2D SnSe (monolayer, SnS prototype), armchair strain: -2%, zigzag axis: fixed, ions relaxed, initial structure: polar
functional: r2SCAN+rVV10
remark: not checked against measurements
min. Sn-Se bond length (Sn CN 5): 2.69 angstrom
d_max(Sn–Se) for 5-coordinated Sn: 3.27 angstrom